Calculated properties

vdW-DF-C09 run on YGa5N6 in Cm, monoclinic finished: enthalpy of formation = -0.91 eV atom⁻¹
BLYP run on Ge2ZrTiO6 in Fm-3m finished: enthalpy of formation = -2.21 eV atom⁻¹
DFT-PBEsol run on Ga3ScCu4O8 in P-3m1, trigonal finished: enthalpy of formation = -1.64 eV atom⁻¹
SevenNet-l3i5+D3(BJ) (machine-learned potential) run on As2Te2Se in R3m finished: enthalpy of formation = -0.05 eV atom⁻¹
DFT (LDA) run on Mo3VS6Se2 in Pm, monoclinic (remark: doubtful: it includes the strain energy of another functional's geometry) finished: enthalpy of formation = -1.04 eV atom⁻¹
DFT-r2SCAN run on Al3CoRu2 in Pmmm, orthorhombic (remark: doubtful: it includes the strain energy of another functional's geometry) finished: enthalpy of formation = -0.67 eV atom⁻¹
PET-OMat-S (machine-learned potential) run on Fe9Pt2Pd in P4/mmm finished: enthalpy of formation = -0.03 eV atom⁻¹
DFT-r2SCAN run on RuTi2 in Fm-3m (remark: doubtful: it includes the strain energy of another functional's geometry) finished: enthalpy of formation = -0.13 eV atom⁻¹